Calculations on the reaction [C2H5S]* + Hf(NMe2)4 → NMe2* + [C2H5S]Hf(NMe2)3 (Hf(NMe2)4 = tetrakis(dimethylamido)hafnium) at a full inhibitor layer of diethyl disulfide (bound by Et2S2 → 2 C2H5S*; 2.7 per nm²), less one molecule per cell, on clean W(110) surface (in-plane cell area 1.48 nm²) with r2SCAN+rVV10 (remark: an unconfirmed saddle) yield a Bader charge of the reacting W atom at the transition state of 0.38 e, a Bader charge of the reacting S atom at the transition state of -0.68 e, a Bader charge of the reacting Hf atom at the transition state of 2.36 e and a Bader charge of the reacting N atom at the transition state of -1.19 e.